Task: estimate the DFT-r2SCAN result for AlLa2Ge2 [C2/m].
Answer: electrons per atom (filled shells, La 5d) 2.1, band centre from the Fermi level (filled shells, La 5d) -1.98 eV, electrons per atom (filled shells, La 4f) 0.1, band centre from the Fermi level (filled shells, La 4f) -1.51 eV, electrons per atom (filled shells, Al 3p) 2.0 and band centre from the Fermi level (filled shells, Al 3p) -3.18 eV

Q: What does DFT-r2SCAN give for Mo2Sc5 [I4/mmm]?
A: The log moment slope with log volume is 0.21 and the hydrostatic bulk modulus is 76.9 GPa.

Q: What does DFT-r2SCAN give for Ag2S [Cmcm]?
A: The distance to the next valence band is 0.24 eV.

Q: What does DFT-r2SCAN give for InCo2Sm6 [Immm]?
A: The mean Bader charge (Sm) is 0.86 e, the mean Bader charge (Co) is -1.65 e and the mean Bader charge (In) is -1.89 e.

Q: What does DFT-r2SCAN give for ZnAgSr [C2/m]?
A: The states at the Fermi level is 0.58 per eV per atom.

Q: What does DFT-r2SCAN give for Al3Pt4Mn [R-3m]?
A: The resistivity times mean free path along worst axis is 18.4 ×10⁻¹⁶ Ω m² and the spin polarisation of current is 17 %.

Q: What does DFT-r2SCAN give for UMnKS3 [Cmcm]?
A: The net magnetic moment is 0.33 μB per atom.

Task: estimate the r2SCAN shifted to the HSE06 gap result for Bi5Co5Nb4 [I-4].
Answer: refractive index at 589 nm (across c) 6.49 and refractive index at 589 nm (along c) 6.64